Within Stillinger-Weber (force field), ordered Cd$_{0.8}$Hg$_{0.2}$S$_{0.4}$Se$_{0.6}$ (space group R3m, no. 160) is found to have a lowest optical phonon at the zone centre (negative if imaginary) of 38.05 cm⁻¹.
Within GGA-PBEsol, ordered Ga$_{0.8}$Al$_{0.2}$P (space group R3m, no. 160) is found to have a lowest optical phonon at the zone centre (negative if imaginary) of 57.92 cm⁻¹.
Within MEAM (force field), CrCo5 (space group C2/m) is found to have a lowest optical phonon at the zone centre (negative if imaginary) of 130.5 cm⁻¹.
Within MACE-MPA-0 (machine-learned potential), RbLuO$_{2}$ (space group P6$_{3}$/mmc, no. 194) is found to have a lowest optical phonon at the zone centre (negative if imaginary) of 39.11 cm⁻¹.
Hf$_{2}$NiZnN (space group P4/nmm, no. 129) was studied in MACE-MPA-0 (machine-learned potential), where its lowest optical phonon at the zone centre (negative if imaginary) equals 66.65 cm⁻¹.
HfTi$_{2}$CrC$_{4}$ (space group C2/m, no. 12) was studied in SevenNet-l3i5 (machine-learned potential), where its lowest optical phonon at the zone centre (negative if imaginary) equals 135.6 cm⁻¹.
Within PET-OMat-S (machine-learned potential), Ti$_{4}$FeNi (space group Cmmm, no. 65) is found to have a lowest optical phonon at the zone centre (negative if imaginary) of 148.1 cm⁻¹.
Within MACE-MPA-0 (machine-learned potential), ordered Mg$_{0.5}$Cd$_{0.25}$Zn$_{0.25}$O (space group Cm, no. 8) is found to have a lowest optical phonon at the zone centre (negative if imaginary) of 73.86 cm⁻¹.
Pd$_{2}$Si (space group Fm$\bar{3}$m, no. 225) was studied in PET-OMat-S (machine-learned potential), where its lowest optical phonon at the zone centre (negative if imaginary) equals 184.7 cm⁻¹.
Within PET-OMat-S (machine-learned potential), Fe$_{4}$ZnGa (space group C2/m, no. 12) is found to have a lowest optical phonon at the zone centre (negative if imaginary) of 96.66 cm⁻¹.
Within EAM (force field), Co$_{2}$PtNi$_{3}$ (space group R$\bar{3}$m, no. 166) is found to have a lowest optical phonon at the zone centre (negative if imaginary) of 78.87 cm⁻¹.
Within SevenNet-0 (machine-learned potential), Nb5Cr4Al (space group P4/mmm) is found to have a lowest optical phonon at the zone centre (negative if imaginary) of 23.33 cm⁻¹.
La3Pt2NiIn3 (space group P-62m) was studied in GGA-PBEsol, where its lowest optical phonon at the zone centre (negative if imaginary) equals 72.65 cm⁻¹.
Within optPBE-vdW, MgY$_{2}$Sc (space group P4/mmm, no. 123) is found to have a lowest optical phonon at the zone centre (negative if imaginary) of 84.30 cm⁻¹.
NiCuAl (space group I4mm, no. 107) was studied in MACE-MPA-0 (machine-learned potential), where its lowest optical phonon at the zone centre (negative if imaginary) equals 187.3 cm⁻¹.
Within GGA-PBEsol, Rb2SrSnTe4 (space group I-42m) is found to have a lowest optical phonon at the zone centre (negative if imaginary) of 43.96 cm⁻¹.